Simulation summary

H in place of one Ir atom 4.6 Å below the stepped Ir(211) surface, H sits at the side of the vacancy, whose formation is included by rev-vdW-DF2 → z(H) − z(top atoms of clean surface) -5.75 Å, distance of H from the ideal lattice position 1.19 Å, nearest H–Ir separation 1.82 Å, H Bader charge -0.02 e, largest shift in a host atom's position 0.07 Å
surface-bound H atom on the Si-terminated ZrSi2(021) slab, c < a < b setting, H coverage 1.6 nm⁻², lowest-energy site by rev-vdW-DF2 → z(H) − z(top atoms of clean surface) 0.53 Å, nearest H–Si separation 1.56 Å, H Bader charge -0.61 e